With RPBE, we obtain for MnP-type NiSi with Cu substituted on Ni sites at the (101) twin boundary (areal solute density 1/1.01 nm⁻²) (remark: not checked against measurements) a lowest segregation energy, referenced to a substitutional site in bulk NiSi (negative values favour segregation) of -0.43 eV.
With r2SCAN, we obtain for Si substituting for Ni at the coincidence interface of Pnma NiSi(010) with Ta-terminated WC-type TaN(0001) (one antisite atom per 1.42 nm², matched at 5:19 surface cells, rotated by 7.4°, TaN strained by 3.5% and -3%) (remark: not checked against measurements; an idealized interface, with no sites tried inside the TaN) a lowest segregation energy, referenced to a substitutional site in bulk NiSi (negative values favour segregation) of -2.39 eV.